{"formula": "CaO(100) on top of ZrGeO4(001)", "xc": "r2SCAN+rVV10 with HSE06 band edges", "valence offset (film less substrate) [eV]": 1.09, "conduction offset (film less substrate) [eV]": 0.578}